First-principles data

r2SCAN+rVV10 run on polar orthorhombic (Pca21) HfO2 with Ca on 3.12% of the cation sites and compensating vacancies on 1.56% of the O sites, (001) film at +1% biaxial strain, one quasi-random Hf31CaO63 cell finished: average dynamical charge of Ca, Born (transverse) = 2.54 e, average dynamical charge of Hf, Born (transverse) = 5.17 e, average dynamical charge of O, Born (transverse) = -2.58 e
r2SCAN+rVV10 run on charge-compensated Ca-doped tetragonal Hf0.5Zr0.5O2 (P42/nmc) with Ca on 3.12% of cation sites and vacancies on 1.56% of O sites, clamped to the polar phase's (001) plane at -3% biaxial strain, in its own lowest orientation, one quasi-random Zr16Hf15CaO63 cell finished: average dynamical charge of Ca, Born (transverse) = 2.55 e, average dynamical charge of Hf, Born (transverse) = 5.28 e, average dynamical charge of Zr, Born (transverse) = 5.40 e, average dynamical charge of O, Born (transverse) = -2.67 e